Computed values

crystal & symmetry & case & theory & remark & result \\
\hline
AlSb$_{3}$Nb$_{4}$O$_{16}$ & P1, #1 & - & r²SCAN & without LO-TO splitting & maximum zone-center phonon frequency (no LO-TO splitting) 938 cm^-1 \\
Co2AlSi2 & P-3m1 & +1.5% biaxial strain in the (10-10) plane, other dimensions held & r²SCAN & - & density of electronic states g(E) within roughly 0.2 eV on either side of the Fermi level 0.292 states/eV per atom; elastic strain energy 8.213 meV/atom; direction-averaged in-plane stress σ$_{ip}$ (positive for tension) 6.999 GPa \\